{"formula": "(100)-oriented O'3-NiNaO2 surface", "sg": "C2/m", "case": "film thickness 5.0 Å", "xc": "DFT-LDA", "electron affinity (EA) [eV]": 6.6}
{"formula": "(010)-oriented HgCu2SiSSe3 surface", "sg": "Cm", "case": "film thickness 8.0 Å", "xc": "DFT (PBEsol)", "electron affinity (EA) [eV]": 4.4}
{"formula": "Ga2BN2P", "sg": "Imm2", "case": "(100) surface, 9.6 Å film", "xc": "PBEsol+D3", "electron affinity (EA) [eV]": 3.8}
{"formula": "(010)-oriented HgAg2GeSSe3 surface", "sg": "Cm", "case": "film thickness 4.1 Å", "xc": "r2SCAN meta-GGA", "electron affinity (EA) [eV]": 3.9}
{"formula": "(010)-oriented GaVO3 surface", "sg": "Cmcm", "case": "film thickness 12.1 Å", "xc": "HSE06 hybrid DFT", "remark": "not the ground state", "electron affinity (EA) [eV]": 2.4}
{"formula": "(001)-oriented Ba3GeO surface", "sg": "Pnma", "case": "film thickness 11.2 Å", "xc": "HISS", "electron affinity (EA) [eV]": 1.5}
{"formula": "Fr2Tl3I5", "sg": "C2/m", "case": "(010) surface, 10.1 Å film", "xc": "HSE06 hybrid DFT", "electron affinity (EA) [eV]": 1.6}
{"formula": "(11-20)-oriented Zn2TlRbSb2 surface", "sg": "P-3m1", "case": "film thickness 6.8 Å", "xc": "HSE06 hybrid DFT", "electron affinity (EA) [eV]": 3.0}
{"formula": "In4RbI5", "case": "(100) slab, roughly 11 Å in thickness, a {310} face of the cubic parent, outermost indium substituted with thallium", "xc": "DFT (PBEsol)", "electron affinity (EA) [eV]": 2.7}
{"formula": "(11-20)-oriented PtLa2Se surface", "sg": "P6_3/mmc", "case": "film thickness 6.2 Å", "xc": "vdW-DF2", "electron affinity (EA) [eV]": 3.3}
{"formula": "Ba2AuN", "sg": "R3m", "case": "(11-20) surface, 7.9 Å film", "xc": "DFT (PBEsol)", "electron affinity (EA) [eV]": 1.9}
{"formula": "ZrPbF6", "case": "(110) slab, thickness of about 9 Å, with substitution of the outermost F by Br", "xc": "r2SCAN meta-GGA", "electron affinity (EA) [eV]": 3.6}